With DFT-PBEsol, we obtain for the (110) surface of zinc-blende GaN (F-43m) (6.4 Å film) an E_vac − E_CBM of 4.2 eV. When GaN (P63mc) is measured, the electron affinity is 4.11 eV (n-type).